At the r2SCAN+rVV10 level, a (110) slab of pentafluorophenylsilver (AgC₆F₅) [Cmcm] (outermost layer F, subsurface F, C, CF and C, from the bulk band edges) shows an ionisation energy of 6.58 eV.
According to HSE06, the (110) AuLaSe₂ surface [Pbcm] (outermost layer 2 Se, subsurface LaSe, from the bulk band edges) has an ionisation energy of 5.51 eV.
At the HSE06 level, the (001) surface of Hg(OH)F [P212121] (ending in Hg over OHF, from the bulk band edges) shows an ionisation energy of 7.35 eV.
According to HSE06, the (213̄4) ReTm₆O₁₂ surface [R3̄] (outermost layer ReTm6O12, subsurface ReTm6O12, from the bulk band edges) (remark: 4f levels left out) has an ionisation energy of 5.04 eV.
At the HSE06 level, the (101̄4) TaIr₃Ba₄O₁₂ surface [R3̄m] (outermost layer a half layer of Ba₂O₂, subsurface Ir, from the bulk band edges) shows an ionisation energy of 3.85 eV.
According to HSE06, the (20-1) surface of Ba2SrCaSe4 [P2/m] (ending in half a plane of Ba over Se, from the bulk band edges) has an ionisation energy of 4.13 eV.
At the r2SCAN+U level, a (110) slab of nickel metaphosphate (NiP₂O₆) [C2/c] (outermost layer Ni, subsurface a half layer of Ni and O, from the bulk band edges) shows an ionisation energy of 7.57 eV.
At the HSE06 level, the (101̄1) MgCaBaF₆ surface [P3̄1c] (outermost layer F, subsurface F and Mg, from the bulk band edges) shows an ionisation energy of 9.78 eV.
According to HSE06, the (102̄) Ta₃GdO₉ surface [P2₁/m] (outermost layer 2 O, subsurface 2 O and O, from the bulk band edges) has an ionisation energy of 8.64 eV.
At the r2SCAN+rVV10 level, the (100) surface of Ba2P2S6 [P21/c] (ending in S over S and Ba, from the bulk band edges) shows an ionisation energy of 5.84 eV.
According to r2SCAN+rVV10, the (201̄) In₂Ag₂Te₃S surface [C2] (outermost layer Ag, subsurface S, from the bulk band edges) has an ionisation energy of 5.44 eV.
At the HSE06 level, a (101) slab of iodyl fluoride (IO₂F) [P2₁2₁2₁] (outermost layer F, subsurface O, from the bulk band edges) shows an ionisation energy of 8.35 eV.
At the HSE06 level, the (101̄) tavorite-type iron fluorosulfate surface [C2/c] (outermost layer O, subsurface FeSO₂F, from the bulk band edges) shows an ionisation energy of 9.85 eV.
At the r2SCAN level, the (110) PdFeTeO₆ surface [P4₂nm] (outermost layer a half layer of O, subsurface 2 O, from the bulk band edges) shows an ionisation energy of 6.59 eV.
According to r2SCAN, a (001) slab of karrooite (magnesium dititanate) (outermost layer MgO, subsurface O, from the bulk band edges) has an ionisation energy of 5.58 eV.
At the HSE06 level, the (100) high-barium disilicate surface (outermost layer a half layer of O, subsurface a half layer of SiO, a half layer of SiO, a half layer of O and O, from the bulk band edges) shows an ionisation energy of 8.52 eV.